Simulation summary

Crystal; Symmetry; System; Theory; Electronic density of states near the Fermi level (within about 0.4 eV) [states/eV per atom]
AlCu4GaScTi; P4/mmm, No. 123; substitutional Sn impurity at the Al site (SnAl), 1/4 substitution; GAM; 0.344
Ge4TaZr5; P4/m, No. 83; substitutional Sb impurity at the Ge site (SbGe), 1/12 substitution; r²SCAN; 0.578
Na5CuN2; I4/mmm; -; r²SCAN; 0.446
Sr2Zn7Al; P-4m2; neutral Al interstitial, 30-atom cell; r²SCAN; 0.403